Calculated properties

formula & symmetry & system & functional & result \\
\hline
CdHgCo$_{4}$O$_{8}$ & F-43m, cubic & - & PBE & electron effective mass m* 0.80 m_0 \\
TiTaSiGe & Pmmm & -4.5% biaxial strain in the (001) plane & PBEsol & a 3.411 Å; length of lattice vector b 4.399 Å; lattice constant c 7.934 Å; crystal density 9.194 g/cm³; ⟨d$_{NN}$⟩ 2.596 Å; shortest Si nearest-neighbour distance 2.584 Å \\